| Crystal | Symmetry | System | Functional | Atomic volume [Å³/atom] |
|---|---|---|---|---|
| InGaN2 | P3m1 | P3m1 order with 12% unlike pairs | PET-OMat-S (machine-learned potential) | 13.9 |